[vdW-DF-cx] (001)-oriented rocksalt lead telluride surface, 12.9 Å thick film: ionization energy = 4.66 eV; vs measured: PbTe (Fm-3m): ionisation energy = 5 eV (photoemission threshold)